{"formula": "amorphous InGaZnO4 of low density (5.24 g/cm³)", "case": "O atom (bonded to 2 Ga and 1 Zn; 2.84 Å from the defect) at an O vacancy holding one H (charge -1; as H on metal; the missing O was bonded to 2 In and 1 Ga; nearest metals Ga at 1.8 Å, In at 2.2 Å, In at 2.5 Å, Ga at 3.2 Å and In at 3.5 Å)", "xc": "LAK on r2SCAN geometries", "remark": "such values missed their lab check; a learned potential made the glass; metals trap two of the electrons, and in HSE06 such forms are almost never as stable as charge +1; includes a lasting rearrangement of the glass", "¹⁷O quadrupole coupling C_Q (eQV_zz/h) [MHz]": 4.93}